bare monoclinic ZrO2(-111) substrate, ordered monolayer of the alcohol C10H5F17O (R-OH → RO* + H*, R = 1H,1H,2H,2H-perfluorodecyl, H* on a surface anion), 2.25 molecules per nm², 1 per cell / r2SCAN+rVV10 on rev-vdW-DF2 geometries (remark: not checked against measurements) / reaction energy per molecule (from the uncoated surface and the gas, negative if favourable) -2.50 eV
monoclinic HfO2 (P21/c), Mg on Hf's site next to Si on Hf's site, charge -1, spin 1/2, about C1 symmetry, nucleus: Hf with 7 O at 2.06 to 2.24 Å, 3.06 Å from the atom with the most spin / r2SCAN on HSE06 geometries (remark: this charge is never the stable one) / net spin on the atom (in its Voronoi cell) -0.004 electrons
Ni(dmap)2 adsorbed on Ni/Si-terminated NiSi(111), dmap: 1-dimethylamino-2-propoxide / rev-vdW-DF2 (remark: this method missed its lab check; some starts fell apart, so it may be short-lived) / adsorption energy (negative if bound) -4.71 eV / formation energy (against Ni(s), CH4(g), H2O(g), NH3(g) and H2(g)) 5.10 eV
CH3CH2OH adsorbed on Pt(111) / RPBE//rev-vdW-DF2 (remark: the same calculation in rev-vdW-DF2 missed its lab check) / adsorption energy (negative if bound) 0.12 eV / formation energy (against CH4(g), H2O(g) and H2(g)) 2.05 eV
RhAl (#221), yttrium dopant on a rhodium site, rich limits set by the pure elements or spontaneous vacancies, ignoring other compounds / RPBE on r2SCAN geometries (remark: not checked against measurements; may not be converged with the cell's size) / solution energy (Rh-rich, Y from bulk Y) 3.50 eV / solution energy (Al-rich, Y from bulk Y) 1.92 eV
rutile TiO2 (P42/mnm), Fe on Ti's site, with the pure elements as reservoirs / r2SCAN with HSE06 band edges (remark: not checked against measurements) / formation energy with Fermi level in mid gap 5.65 eV / most stable charge with Fermi level in mid gap -1 e
GaAs, vacancy–boron complex (V_Ga–B_Ga), charge -1, spin 1, about Cs symmetry, nucleus: As with 4 Ga at 2.45 to 2.48 Å, 4.07 Å from the atom with the most spin, mean of 2 alike / r2SCAN on HSE06 geometries / quadrupole coupling eQVzz/h of ⁷⁵As 11.9 MHz / net spin on the atom (in its Voronoi cell) 0.042 electrons
C (Fd-3m), B on C's site next to O on C's site, charge -2, spin 1/2, about C1 symmetry, nucleus: B with 1 O at 1.44 Å and 3 C at 1.57 to 1.61 Å, part of the defect, 2.77 Å from the atom with the most spin / DD-PBE0 on HSE06 geometries / isotropic ¹¹B hyperfine coupling a -2.11 MHz / axial ¹¹B hyperfine coupling b (A∥ = a + 2b) 1.14 MHz / quadrupole coupling eQVzz/h of ¹¹B 1.61 MHz / net spin on the atom (in its Voronoi cell) 0.000 electrons
interstitial hydrogen in amorphous indium gallium zinc oxide (In:Ga:Zn = 5:1:3), mean over sites / HISS + transition-state theory with r2SCAN prefactors (remark: a learned potential made the glass; not checked against measurements) / log10 of the lowest-barrier hop's rate per second (charge +1, the proton moves to another O, at 250 °C) 5.9
reaction Ru(CH2CHCHCH2)(PhEt)* → Ru(CH2CHCHCH)(PhEt)* + H* on Ru(10-15) precovered with 11.8 H per nm², 1.69 nm² cell, PhEt: ethylbenzene / rev-vdW-DF2 (remark: this method missed its lab check on clean surfaces' barriers; the barrier may be too low, as DFT didn't follow the whole path; it binds differently on the clean surface) / energy of the transition state less that on the clean surface, both relative to the gas 1.44 eV
β-Si3N4(0001) with 6.0 Cl and 6.0 NH per nm², etch step (*N)2SiCl2 + HCl(g) → (*N)SiCl3 + *NH (HCl breaking the Si-N back bond; once the site has reacted with 1 HCl; the site also has a dative bond to *NH2), 1.50 nm² cell / RPBE//r2SCAN+rVV10 (remark: r2SCAN+rVV10 missed its lab check on barriers; a barrierless path may exist; a higher saddle may lie on the way; includes the relief of any strain from the step before; other bonds change too; the saddle covers only a later part of the step; the saddle covers only part of the step) / reverse barrier 4.41 eV
SiCl3I(ads) on Mo5Si3(110) with Si termination / r2SCAN+rVV10//rev-vdW-DF2 (remark: the same calculation in rev-vdW-DF2 missed its lab check) / adsorption energy (negative if bound) -0.65 eV / formation energy (against HCl(g), SiH4(g), HI(g) and H2(g)) -3.79 eV
amorphous In-Ga-Zn oxide (In:Ga:Zn = 5:1:6), O atom (bonded to 3 In and 1 Zn at 2.00 to 2.23 Å), defect-free, quenched sample 7 / r²SCAN (remark: such values missed their lab check; a learned potential made the glass) / quadrupole coupling C_Q of ¹⁷O 2.14 MHz / field-gradient asymmetry η 0.28
antipolar orthorhombic (Pbca) HfO2 co-doped with 6.25 cat.% Si and 6.25 cat.% Ce, stress-free, one quasi-random Hf28Si2Ce2O64 cell / r²SCAN (remark: not checked against measurements) / shortest edge of the pseudocubic cell 5.027 Å / middle edge of the pseudocubic cell 5.091 Å / longest edge of the pseudocubic cell 5.233 Å
clean (111)-oriented Cu2O surface, O atom (bonded to H and C; donating an H bond to O) of intact adsorbed hexafluoroacetylacetone (enol), coverage 0.81 per nm² / PBEsol ΔSCF on r2SCAN+rVV10 geometries (remark: its lab check passed, but had no case like this; another termination may be more stable; the surface is metastable, as it has a lower form; includes a rearrangement of the slab; at best metastable, as a reacted form is lower) / core-level O 1s binding energy (from the vacuum level of the adsorbate-free surface, calibrated to one measured line) 537.62 eV / core-level O 1s binding-energy shift (relative to the substrate's own line) 1.61 eV
amorphous multicomponent oxide with In, Ga and Zn cations in a mole ratio of 1:2:1, O atom (bonded to 2 In and 1 Ga; to 1 In, 1 Ga and 1 Zn without the defect; 2.54 Å from the defect) at interstitial H (charge -1; as H on metal; nearest metals Ga at 1.6 Å, In at 2.1 Å, Zn at 2.9 Å, Zn at 3.4 Å and Zn at 3.4 Å) / r²SCAN (remark: not checked against measurements; a learned potential made the glass; usually not the lowest form at this charge; includes a lasting rearrangement of the glass; without the cell's charged background, about 0.2 eV higher per unit of positive charge; with the core hole its sign may differ) / initial-state O 1s binding-energy shift (relative to its element's mean in the defect-free film) -0.87 eV / initial-state O 1s binding-energy shift (relative to the same atom without the defect) -0.34 eV